Simulation summary

Formula, Symmetry, System, Theory, Remark, Result
RuNi2AgAl4, "P4/mmm, #123", "Li_Ag center, 1 out of 4", LDA, -, unit-cell edge length a 4.150 Å; lattice parameter c 5.875 Å; average bond length at the dopant site (8 nearest neighbors) 2.529 Å; lattice volume change on a per-atom basis -1.150 %
Y3BiO4Cl4, -, 2D form, PBE, doubtful, ionisation energy 6.61 eV